{"compound": "InGaZnO4 (amorphous, low density, 5.24 g/cm³)", "system": "Zn atom (bonded to 4 O; 2.49 Å from the defect) at interstitial H (charge -1; as a hydroxyl; nearest metals Zn at 2.5 Å, Ga at 2.7 Å, In at 2.9 Å, Ga at 3.3 Å and Ga at 3.6 Å)", "method": "LAK on r2SCAN geometries", "remark": "such values missed their lab check; a learned potential made the glass; metals trap two of the electrons, and in HSE06 such forms are almost never as stable as charge +1; includes a lasting rearrangement of the glass", "C_Q (e²qQ/h) of ⁶⁷Zn [MHz]": 24.6}